Task: estimate the rev-vdW-DF2 result for GaIn₇Se₇Te (space group P3m1) (+3% shear strain between [11-20] and [1-100]).
Answer: energy relative to the unstrained cell 1.702 meV/atom and shear stress 0.592 GPa

Task: estimate the DFT-PBE result for cubic TeZn (-1.6% uniaxial strain along [001]).
Answer: energy relative to the unstrained cell 0.991 meV/atom and uniaxial stress, positive in tension -0.611 GPa

Task: estimate the DFT-PBE result for Hf₈O₁₃ (space group R3̄) (-0.8% biaxial strain in the (10-10) plane).
Answer: energy relative to the unstrained cell 1.385 meV/atom and mean in-plane stress, positive in tension -1.796 GPa

Q: What does MACE-MPA-0 (machine-learned potential) give for C54 TiSi2 (space group Fddd) (+3.6% biaxial strain in the (001) plane)?
A: The energy relative to the unstrained cell is 30.30 meV/atom and the mean in-plane stress, positive in tension is 9.444 GPa.

Task: estimate the MACE-MPA-0+D3(BJ) (machine-learned potential) result for BiSbTe₂ (space group P3m1) (-1.2% biaxial strain in the (0001) plane).
Answer: energy relative to the unstrained cell 1.501 meV/atom and mean in-plane stress, positive in tension -0.619 GPa

Q: What does CHGNet 0.3.0 (machine-learned potential) give for hcp Ni (space group P6₃/mmc) (-2.4% biaxial strain in the (11-20) plane)?
A: The energy relative to the unstrained cell is 11.51 meV/atom and the mean in-plane stress, positive in tension is -6.277 GPa.

Q: What does CHGNet 0.3.0+D3(BJ) (machine-learned potential) give for Hf3ZrS8 (space group C2/m) (+3% uniaxial strain along [001])?
A: The energy relative to the unstrained cell is 3.218 meV/atom and the uniaxial stress, positive in tension is 1.740 GPa.

Q: What does DFT-PBE give for Li2SrNb2O7 (space group Cmcm) (+0.75% biaxial strain in the (001) plane)?
A: The energy relative to the unstrained cell is 0.805 meV/atom and the mean in-plane stress, positive in tension is 1.558 GPa.

Task: estimate the SevenNet-0 (machine-learned potential) result for NW (space group P6₃/mmc) (+2.25% uniaxial strain along [1-100], other dimensions held).
Answer: energy relative to the unstrained cell 8.733 meV/atom and uniaxial stress, positive in tension 11.74 GPa

Task: estimate the DFT (r2SCAN) result for O₂Si (space group P6₄22) (-1.6% biaxial strain in the (0001) plane).
Answer: energy relative to the unstrained cell 3.339 meV/atom and mean in-plane stress, positive in tension -2.441 GPa

Q: What does RPBE give for cubic AlCs₃F₆ (space group Fm3̄m) (+2% uniaxial strain along [111])?
A: The energy relative to the unstrained cell is 0.097 meV/atom and the uniaxial stress, positive in tension is 0.026 GPa.

Q: What does DFT-PBE give for antifluorite Na₂S (space group Fm3̄m) (+1.6% biaxial strain in the (001) plane)?
A: The energy relative to the unstrained cell is 1.966 meV/atom and the mean in-plane stress, positive in tension is 0.936 GPa.

Task: estimate the DFT (LDA) result for a 2D sheet of AsSSbTe₂ (+3.2% biaxial strain in its plane).
Answer: energy relative to the unstrained cell 16.04 meV/atom and mean in-plane stress, positive in tension 2.748 N/m

Task: estimate the SevenNet-l3i5 (machine-learned potential) result for AlGa₃Sb₄ (space group R3m) (+2.25% shear strain between [0001] and [1-100]).
Answer: energy relative to the unstrained cell 0.718 meV/atom and shear stress 0.344 GPa

Task: estimate the MACE-MPA-0 (machine-learned potential) result for FePt (space group R3̄m) (-1% biaxial strain in the (0001) plane) (remark: not the ground state).
Answer: energy relative to the unstrained cell 2.846 meV/atom and mean in-plane stress, positive in tension -3.305 GPa

Q: What does rigid-ion Morse (force field) give for Zn4GeSiO8 (space group I-4) (+3% uniaxial strain along [100])?
A: The energy relative to the unstrained cell is 2.142 meV/atom and the uniaxial stress, positive in tension is 2.018 GPa.

Q: What does MACE-MPA-0 (machine-learned potential) give for Li₂NbO₆Ta (space group R3) (-0.75% biaxial strain in the (0001) plane)?
A: The energy relative to the unstrained cell is 0.831 meV/atom and the mean in-plane stress, positive in tension is -1.641 GPa.

Task: estimate the MACE-MPA-0 (machine-learned potential) result for Au₃Co₃Sn₂ (space group Amm2) (-3% uniaxial strain along [100]).
Answer: energy relative to the unstrained cell 2.183 meV/atom and uniaxial stress, positive in tension -1.502 GPa

Task: estimate the PET-MAD-S 1.6 (machine-learned potential) result for AgCs₂F₆Y (space group Fm3̄m) (+4.5% biaxial strain in the (110) plane, other dimensions held).
Answer: energy relative to the unstrained cell 20.29 meV/atom and mean in-plane stress, positive in tension 3.307 GPa

Task: estimate the PET-OMat-S (machine-learned potential) result for TiPdSi2 (space group Pmc21) (-1.5% biaxial strain in the (001) plane).
Answer: energy relative to the unstrained cell 3.827 meV/atom and mean in-plane stress, positive in tension -2.658 GPa

Q: What does MACE-MPA-0 (machine-learned potential) give for NbO₄Sc (space group Cmmm) (+0.75% uniaxial strain along [100])?
A: The energy relative to the unstrained cell is 0.833 meV/atom and the uniaxial stress, positive in tension is 2.891 GPa.

Task: estimate the GFN1-xTB (tight binding) result for MoS₄W (space group P6̄m2) (+2% biaxial strain in the (0001) plane, other dimensions held) (remark: doubtful: it relaxed to a cell whose proportions differ from the given one's by over 8%).
Answer: energy relative to the unstrained cell 9.061 meV/atom and mean in-plane stress, positive in tension 4.034 GPa

Q: What does SevenNet-l3i5+D3(BJ) (machine-learned potential) give for MoSe₆Te₂W₃ (space group Pm) (-2.4% biaxial strain in the (001) plane, other dimensions held)?
A: The energy relative to the unstrained cell is 15.60 meV/atom and the mean in-plane stress, positive in tension is -5.117 GPa.

Q: What does SevenNet-0 (machine-learned potential) give for AlGa₃N₄ (space group Cm) (-3% uniaxial strain along [001])?
A: The energy relative to the unstrained cell is 8.135 meV/atom and the uniaxial stress, positive in tension is -7.495 GPa.